DFT results

* wurtzite AlN (P63mc), Mn on Al's site, charge +1, spin 3/2, about Cs symmetry, nucleus: Al with 4 N at 1.87 to 1.89 Å, 3.16 Å from the atom with the most spin, mean of 2 alike: hybrid DFT (HSE06) (remark: the isotropic part lacks core polarization) principal ²⁷Al hyperfine coupling of smallest magnitude 5.15 MHz, principal ²⁷Al hyperfine coupling of second-largest magnitude 5.73 MHz, largest-magnitude principal value of the ²⁷Al hyperfine tensor 7.91 MHz
* α-Al2O3 (R-3c), C on O's site next to Si on Al's site, charge +1, spin 1, about C1 symmetry, nucleus: Al with 5 O at 1.81 to 1.99 Å and 1 C at 2.18 Å, 2.18 Å from the atom with the most spin: hybrid DFT (HSE06) (remark: the isotropic part lacks core polarization) principal ²⁷Al hyperfine coupling of smallest magnitude 20.9 MHz, principal ²⁷Al hyperfine coupling of second-largest magnitude 21.0 MHz, largest-magnitude principal value of the ²⁷Al hyperfine tensor 39.9 MHz